DFT results

SevenNet-0 (machine-learned potential) predicts that MoTiTe4 (P4/mmm, No. 123) ((001)-plane biaxial strain: +1.5%) has a mean atomic volume of 26.1 Å3/atom.

MACE-MPA-0 (machine-learned potential) predicts that Fe3Co2Ni7 (Pmm2) (+2.4% biaxial strain in the (001) plane) has a mean atomic volume of 11.4 Å3/atom.

PBEsol predicts that CoNiAl2 (Pmn2_1, No. 31) has a mean atomic volume of 11.8 Å3/atom.

r²SCAN gives WMoO6 (Cmmm) a mean atomic volume of 15.0 Å3/atom.